DFT results

When hexagonal AuVS2 (space group P-6m2, no. 187) is calculated with DFT (PBE), the computed energy band gap is 0.00 eV.

We ran DFT (r2SCAN) on an orthorhombic BaNiSn2(010) slab (space group Cmcm, no. 63) (spin-restricted) and found that its vacuum work function is 3.50 eV.

We ran vdW-DF-cx on a tetragonal ThSn2O4(001) slab (space group I4/mmm, no. 139) and found that its valence band maximum below the vacuum level is 5.02 eV.

When cubic antiperovskite Li3OBr is calculated with an optimally tuned hybrid (PBE-based), the tuned short-range Fock exchange fraction α is 30.8 % and the Wannier spread Ω of the orbital used for tuning is 3.06 Å².